1. amorphous SiO2 with 4.1×10¹⁴ OH/cm², methoxo(methyl)bis(methylcyclopentadienyl)hafnium adsorbed on a full inhibitor layer of butylphosphonic acid (bound by BuPO3H2 + OH* → PC4H10O3* + H2O; 3.4 per nm²), less one molecule per cell,, simulation cell cross-section 1.45 nm²: r²SCAN+rVV10 (remark: not checked against measurements; a better pose may have been missed; one patch of a glass that a learned potential made; the slab has a lower form) molecular adsorption energy (negative if bound) -0.85 eV
2. a-Si3N4 with an areal density of 4.3 per nm² for NH2 and 4.3 per nm² for NH, MoO2Cl2 adsorbed on a full inhibitor layer of HCOOH (bound by HCOOH + NH2* → CHO2* + NH3; 4.3 per nm²), simulation cell cross-section 1.16 nm²: optB88-vdW//r²SCAN+rVV10 (remark: not checked against measurements; one patch of a glass that a learned potential made; the slab has a lower form) molecular adsorption energy (negative if bound) -0.95 eV
3. clean (110) surface of tungsten, HfI4 adsorbed on a full inhibitor layer of acetylacetone (enol) (bound by Hacac → C5H7O2* + ½ H2; 2.7 per nm²), simulation cell cross-section 1.48 nm²: optB88-vdW//r²SCAN+rVV10 (remark: not checked against measurements) molecular adsorption energy (negative if bound) -0.68 eV
4. amorphous HfO2 with 6.7 OH per nm², bis(cyclopentadienyl)dimethylhafnium adsorbed on a full inhibitor layer of acetylacetone (enol) (bound by Hacac + OH* → C5H7O2* + H2O; 3.3 per nm²), 1.19 nm² cell: r²SCAN+rVV10 (remark: not checked against measurements; one patch of a glass that a learned potential made) molecular adsorption energy (negative if bound) -0.64 eV
5. clean (111) surface of copper, tricarbonyl(trimethylenemethane)ruthenium adsorbed on a full inhibitor layer of ethanol (bound by EtOH → C2H5O* + ½ H2; 4.7 per nm²), less one molecule per cell,, simulation cell cross-section 1.48 nm²: rev-vdW-DF2//r²SCAN+rVV10 (remark: not checked against measurements; the inhibitors move aside, over an unknown barrier) molecular adsorption energy (negative if bound) -0.46 eV
6. clean (110) surface of molybdenum, MoOCl4 adsorbed on a full inhibitor layer of trimethoxy(propyl)silane (bound by Si(nPr)(OMe)3 → SiC5H13O2* + CH2O* + ½ H2; 2.0 per nm²), less one molecule per cell,, simulation cell cross-section 1.54 nm²: optB88-vdW//r²SCAN+rVV10 (remark: not checked against measurements; its electronic state is in doubt) molecular adsorption energy (negative if bound) -6.20 eV
7. clean (0001) surface of ruthenium, HfCl4 adsorbed on a full inhibitor layer of trimethoxy(propyl)silane (bound by Si(nPr)(OMe)3 → SiC6H15O3* + ½ H2; 1.9 per nm²), simulation cell cross-section 1.57 nm²: rev-vdW-DF2//r²SCAN+rVV10 (remark: not checked against measurements) molecular adsorption energy (negative if bound) -0.76 eV
8. amorphous Al2O3 with 7.2×10¹⁴ OH/cm², H2 adsorbed on a full inhibitor layer of methanethiol (bound by MeSH + OH* → CH3S* + H2O; 4.5 per nm²), simulation cell cross-section 1.11 nm²: HSE06-D3(BJ)//r²SCAN+rVV10 (remark: r2SCAN+rVV10 missed its lab check on layers' densities and losses; one patch of a glass that a learned potential made; the slab has a lower form) molecular adsorption energy (negative if bound) -0.12 eV
9. bare TiN(100), butyl(dimethylamino)dimethylsilane adsorbed, 1.16 nm² cell: r²SCAN+rVV10 (remark: not checked against measurements; crowded by its periodic images) molecular adsorption energy (negative if bound) -1.53 eV
10. amorphous WO3 with 4.1 OH/nm² (model of the native oxide on W), Mo(CO)6 adsorbed, simulation cell cross-section 1.46 nm²: HSE06-D3(BJ)//r²SCAN+rVV10 (remark: not checked against measurements; one patch of a glass that a learned potential made) molecular adsorption energy (negative if bound) -0.79 eV
11. bare Si(100), with buckled dimers (p(2×2)), B2H6 adsorbed, 1.18 nm² cell: rev-vdW-DF2//r²SCAN+rVV10 (remark: this method missed its lab check on desorption) molecular adsorption energy (negative if bound) -0.39 eV